| Compound | Symmetry | Theory | V_zz at the Ge nucleus [×10²¹ V/m²] | Asymmetry parameter of the electric field gradient at Ge | Absolute value of the nuclear quadrupole coupling constant of germanium [MHz] | Frequency of the uppermost Ge NQR line [MHz] |
|---|---|---|---|---|---|---|
| SnCuMn2Ge | #51 | r2SCAN meta-GGA | 19.8 | 0.46 | 93.9 | 15.4 |